First-principles data

When a neutral calcium antisite on the tin site (CaSn) in cubic SnInLaCa (space group F-43m, no. 216) (pure-element reservoirs, 32-atom supercell) is calculated with vdW-DF3-opt1 (remark: doubtful: it includes the strain energy of another functional's geometry), the E_form is 0.71 eV.

We ran PBEsol+SOC on orthorhombic Ni3Co4 (space group Immm, no. 71) and found that its calculated energy band gap is 0.00 eV.

When a neutral titanium vacancy (VTi) in tetragonal TiZr2Ge2 (space group P4/mbm, no. 127) (30 atoms/cell) is calculated with WC, the DOS near EF (about ±0.4 eV) is 0.775 states/eV per atom.

We ran hybrid DFT (HSE06) on an indium atom occupying a silicon lattice site (InSi) in CrB-type YSi (space group Cmcm, no. 63) (1 in every 16 substituted) (remark: doubtful: it includes the strain energy of another functional's geometry) and found that its ΔE_sub is 1.02 eV.

When tetragonal RhFe2Cr (space group I4/mmm, no. 139) is calculated with DFT-PBEsol (remark: doubtful), the formation energy per atom is 0.01 eV atom⁻¹.

When monoclinic GaIn5P6 (space group Pm, no. 6) is calculated with PET-OMat-S (machine-learned potential), the mean atomic volume is 25.5 Å3/atom.

When hexagonal Pt2Te(0001) surface (space group P63/mmc, no. 194) (17.4 Å thin film) is calculated with HISS (remark: doubtful: it includes the strain energy of another functional's geometry), the surface energy σ is 1.89 J/m^2.

When tetragonal Ga3ZnLa (space group I4mm, no. 107) is calculated with DFT-PBEsol, the DOS near EF (about ±0.4 eV) is 0.269 states/eV per atom.

When tetragonal MnTl2SiSe4 (space group I-42m, no. 121) is calculated with r2SCAN+rVV10 (remark: not the ground state), the calculated max. energy gap near EF is 0.651 eV and the calculated energy gap between occupied and unoccupied states is 0.651 eV.

We ran DFT-PBEsol on a lithium atom occupying a magnesium lattice site (LiMg) in cubic MgO2 (1 in every 16 substituted) and found that its net magnetic moment of the simulation cell (spin only) is 0.998 μ_B and its maximum spin magnetic moment on a single atom is 0.061 μ_B.

When a gallium atom occupying an aluminum lattice site (GaAl) (next to 9 Al and 3 Cu) in trigonal Al3CuTi4 (space group P3m1, no. 156) (1 in every 12 substituted) is calculated with DFT (r2SCAN), the ΔE_sub is 0.19 eV.

We ran BEEF-vdW on tetragonal PdNb2 (space group I4/mcm, no. 140) and found that its DOS near EF (about ±0.2 eV) is 1.130 states/eV per atom.

We ran DFT-PBEsol on a tantalum atom occupying a zirconium lattice site (TaZr) in tetragonal Al2NiIr2MnZr2 (space group P-4m2, no. 115) (1 in every 8 substituted) and found that its ΔE_sub is 0.16 eV.

We ran PET-OMat-S (machine-learned potential) on a gold atom occupying an iridium lattice site (AuIr) (site 1 of 3) in orthorhombic Ga3NiIr4Y2 (space group C222, no. 21) (1 in every 12 substituted) and found that its ΔE_sub is 0.04 eV.

When a neutral aluminum vacancy (VAl) (10-fold site) in hexagonal Al9Fe2Ba (space group P6/mmm, no. 191) (pure-element reservoirs, 24-atom supercell) is calculated with DFT (LDA) (remark: doubtful: it includes the strain energy of another functional's geometry), the E_form is 2.18 eV.

When hexagonal SnGe (space group P63mc, no. 186) is calculated with MACE-MPA-0 (machine-learned potential), the mean atomic volume is 28.6 Å3/atom.